Computed values

When the reaction NH3(g) → NH2* + H* (dissociative adsorption; NH2 goes to the Ge atom and H to the Sn atom) at the two atoms of one dimer (bare Ge and bare Sn) on clean Ge(001)-2×1 (2.56 nm² cell) is calculated with transition-state theory on RPBE//r2SCAN+rVV10 (remark: r2SCAN+rVV10 missed its lab check on barriers), the log10(rate/s⁻¹) per free site from the gas at 1 Torr, 300 °C is -7.2, the log10(rate/s⁻¹) per free site from the gas at 1 Torr, 400 °C is -5.8, the log10(rate/s⁻¹) per free site from the gas at 1 Torr, 500 °C is -4.7, the lg(k/s⁻¹), adsorbed state → TS, at 300 °C is -1.7, the lg(k/s⁻¹), adsorbed state → TS, at 400 °C is 0.5 and the lg(k/s⁻¹), adsorbed state → TS, at 500 °C is 2.0.
When the reaction O-H* + AlMe2Cl → O-AlMe2* + HCl (first ligand exchange) on α-cristobalite SiO2(101) with 4.9 single silanols per nm² (1.63 nm² cell) is calculated with transition-state theory on HSE06-D3(BJ)//r2SCAN+rVV10 (remark: r2SCAN+rVV10 missed its lab check on barriers), the log10(r/s⁻¹) per free site from the gas at 1 Torr and 400 °C is 4.5, the log10(kf/s⁻¹) at 100 °C starting from the adsorbed pre-reaction complex is 3.6, the log10(kf/s⁻¹) at 200 °C starting from the adsorbed pre-reaction complex is 5.4, the log10(kf/s⁻¹) at 300 °C starting from the adsorbed pre-reaction complex is 6.6 and the log10(kf/s⁻¹) at 400 °C starting from the adsorbed pre-reaction complex is 7.5.
We ran transition-state theory on r2SCAN+rVV10 on the reaction AsH3(g) + CH3* → AsH2* + CH4(g) (exchange with a surface group; the molecule's H atom bonds to the surface group's C atom, and the rest of the molecule stays on the surface) at a surface In atom on otherwise clean 2×2 reconstruction of the InP(111)A face (with an H-terminated P neighbour, 1.80 nm² supercell) (remark: not checked against measurements) and found that its log10(rate/s⁻¹) per free site from the gas at 1 Torr, 400 °C is -0.9, its log10(rate/s⁻¹) per free site from the gas at 1 Torr, 550 °C is -0.3, its log10(rate/s⁻¹) per free site from the gas at 1 Torr, 700 °C is 0.1, its lg(k/s⁻¹), adsorbed state → TS, at 400 °C is 5.8, its lg(k/s⁻¹), adsorbed state → TS, at 550 °C is 6.8 and its lg(k/s⁻¹), adsorbed state → TS, at 700 °C is 7.5.
We ran transition-state theory on r2SCAN+rVV10 on the etch step (*N)SiF3 + H2O(g) → *NH + SiF3(OH)(g) (H2O breaking the last Si-N back bond; once the site has reacted with 2 HF) on β-Si3N4(0001) at surface densities of 6.0 F nm⁻² and 6.0 NH nm⁻² (1.50 nm² supercell) (remark: this method missed its lab check on barriers) and found that its log10(r/s⁻¹) for barrier crossing per vacant site from the gas at 1 Torr and 25 °C is -13.4, its log10(r/s⁻¹) for barrier crossing per vacant site from the gas at 1 Torr and 250 °C is -6.9, its log10(r/s⁻¹) for barrier crossing per vacant site from the gas at 1 Torr and 600 °C is -3.4, its log₁₀[k(25 °C)/s⁻¹] for reaction from the adsorbed complex is -11.4, its log₁₀[k(250 °C)/s⁻¹] for reaction from the adsorbed complex is -1.9 and its log₁₀[k(600 °C)/s⁻¹] for reaction from the adsorbed complex is 3.2.
We ran transition-state theory on HSE06-D3(BJ)//r2SCAN+rVV10 on the reaction H2(g) + Cl* → H* + HCl(g) (exchange with a surface group; the molecule's H atom bonds to the surface group's Cl atom, and the rest of the molecule stays on the surface) at a surface In atom on otherwise bare InN(10-10) (with an H-terminated N neighbour, 1.61 nm² supercell) (remark: not checked against measurements; the products lie above the transition state; the saddle may be that of another motion) and found that its log10(rate/s⁻¹) per free site from the gas at 1 Torr, 400 °C is -3.8, its log10(rate/s⁻¹) per free site from the gas at 1 Torr, 550 °C is -2.4 and its log10(rate/s⁻¹) per free site from the gas at 1 Torr, 700 °C is -1.4.
When the etch step (*Ge)2(*GeH)Ge(OH) + HCl(g) → (*Ge)2GeCl(OH) + *GeH2 (HCl breaking the Ge-Ge dimer bond) on (100)-oriented germanium (2×1 surface, 1 OH + 1 H on each dimer, all OH on one side of the dimer row) (at the Ge initially bonded to O at 1.80 Å and to Ge at 2.44, 2.45 and 2.51 Å, breaking its 2.51 Å bond, 1.28 nm² cell) is calculated with transition-state theory on HSE06-D3(BJ)//r2SCAN+rVV10 with a ωB97M-V cluster correction (remark: r2SCAN+rVV10 missed its lab check on barriers; a higher saddle may lie on the way; a lower path may exist), the log10(r/s⁻¹) for barrier crossing per vacant site from the gas at 1 Torr and 25 °C is -17.0, the log10(r/s⁻¹) for barrier crossing per vacant site from the gas at 1 Torr and 250 °C is -8.6 and the log10(r/s⁻¹) for barrier crossing per vacant site from the gas at 1 Torr and 600 °C is -4.0.
We ran transition-state theory on RPBE//r2SCAN+rVV10 on the etch step CF3I(g) → CF3 (on 1 Al and 1 O) + I (on 2 Al) (CF3I breaking its C-I bond) on clean α-Al2O3(1-102) surface (1.22 nm² supercell) (remark: not checked against measurements) and found that its log10(r/s⁻¹) for barrier crossing per vacant site from the gas at 1 Torr and 25 °C is -35.3, its log10(r/s⁻¹) for barrier crossing per vacant site from the gas at 1 Torr and 250 °C is -19.7 and its log10(r/s⁻¹) for barrier crossing per vacant site from the gas at 1 Torr and 600 °C is -11.2.
When the reaction Bi(CH3)3(g) → Bi(CH3)2* + CH3* (dissociative adsorption) at the two atoms of one dimer (bare As and bare As) on clean GaAs(001)-c(4×4)β surface (site: central dimer of a block, cell area: 1.28 nm²) is calculated with transition-state theory on HSE06-D3(BJ)//r2SCAN+rVV10 (remark: r2SCAN+rVV10 missed its lab check on barriers), the log10(rate/s⁻¹) per free site from the gas at 1 Torr, 400 °C is -8.6, the log10(rate/s⁻¹) per free site from the gas at 1 Torr, 550 °C is -6.6, the log10(rate/s⁻¹) per free site from the gas at 1 Torr, 700 °C is -5.2, the lg(k/s⁻¹), adsorbed state → TS, at 400 °C is -1.7, the lg(k/s⁻¹), adsorbed state → TS, at 550 °C is 1.0 and the lg(k/s⁻¹), adsorbed state → TS, at 700 °C is 2.9.
We ran transition-state theory on HSE06-D3(BJ)//r2SCAN+rVV10 on the etch step CH3Cl(g) → CH3 (on 1 O) + Cl (on 2 Zr) (CH3Cl breaking its C-Cl bond) on bare monoclinic ZrO2(001) (1.07 nm² cell) (remark: not checked against measurements; the surface is metastable, as it has a lower form) and found that its log10(rate/s⁻¹) per free site, from the gas at 1 Torr and 250 °C is -8.8, its log10(rate/s⁻¹) per free site, from the gas at 1 Torr and 600 °C is -4.3, its log10 of the rate coefficient in s⁻¹ for crossing the activation barrier from the adsorbed state, 25 °C is -19.7, its log10 of the rate coefficient in s⁻¹ for crossing the activation barrier from the adsorbed state, 250 °C is -5.8 and its log10 of the rate coefficient in s⁻¹ for crossing the activation barrier from the adsorbed state, 600 °C is 1.7.
We ran transition-state theory on rev-vdW-DF2//r2SCAN+rVV10 on the ligand transfer F* + HCl → Cl* + HF, which hands Cl to the added Ga atom (originally bonded to 6 F) on GaF3(01-12) with one added GaF3 unit (2.01 nm² cell) (remark: r2SCAN+rVV10 missed its lab check on barriers; a barrierless path may exist; a surface atom is also pulled from its site; the saddle may be that of another motion) and found that its log10(rate/s⁻¹) per free site, from the gas at 1 Torr and 150 °C is 1.1, its log10(rate/s⁻¹) per free site, from the gas at 1 Torr and 250 °C is 1.4, its log10(rate/s⁻¹) per free site, from the gas at 1 Torr and 350 °C is 1.6, its log10 of the rate coefficient in s⁻¹ for crossing the activation barrier from the adsorbed state, 150 °C is 8.3, its log10 of the rate coefficient in s⁻¹ for crossing the activation barrier from the adsorbed state, 250 °C is 9.0 and its log10 of the rate coefficient in s⁻¹ for crossing the activation barrier from the adsorbed state, 350 °C is 9.4.
When the etch step CF3I(g) → CF3 (on 1 Si) + I (on 1 Si) (CF3I breaking its C-I bond) on clean silicon (100) surface with buckled dimers in a p(2×2) arrangement (1.18 nm² supercell) is calculated with transition-state theory on rev-vdW-DF2//r2SCAN+rVV10 (remark: not checked against measurements), the log10(r/s⁻¹) for barrier crossing per vacant site from the gas at 1 Torr and 600 °C is 3.8, the log₁₀[k(25 °C)/s⁻¹] for reaction from the adsorbed complex is 6.5, the log₁₀[k(250 °C)/s⁻¹] for reaction from the adsorbed complex is 9.3 and the log₁₀[k(600 °C)/s⁻¹] for reaction from the adsorbed complex is 10.9.
We ran transition-state theory on r2SCAN+rVV10 on the ligand transfer Cl* + Al(CH3)3 → CH3* + AlCl(CH3)2, which hands CH3 to a top La atom (originally bonded to 8 Cl) on LaCl3 (10-10) (surface unit cell of 1.96 nm²) (remark: this method missed its lab check on barriers; a lower path may exist; the products lie above the transition state) and found that its log10(rate/s⁻¹) per free site, from the gas at 1 Torr and 150 °C is -7.2, its log10(rate/s⁻¹) per free site, from the gas at 1 Torr and 250 °C is -6.0, its log10(rate/s⁻¹) per free site, from the gas at 1 Torr and 350 °C is -5.2, its log10 of the rate coefficient in s⁻¹ for crossing the activation barrier from the adsorbed state, 150 °C is -5.0, its log10 of the rate coefficient in s⁻¹ for crossing the activation barrier from the adsorbed state, 250 °C is -1.7 and its log10 of the rate coefficient in s⁻¹ for crossing the activation barrier from the adsorbed state, 350 °C is 0.5.